1. Sc2CuAg [P4/mmm]: DFT-r2SCAN volume-normalised absorption cross-section of a small spherical particle in water over 400–700 nm 26 μm²/μm³, volume-normalised absorption cross-section of a small spherical particle in water over 700–1350 nm 10 μm²/μm³
2. Pd3S [I-4]: DFT-r2SCAN volume-normalised absorption cross-section of a small spherical particle in water over 400–700 nm 16 μm²/μm³, volume-normalised absorption cross-section of a small spherical particle in water over 700–1350 nm 4.9 μm²/μm³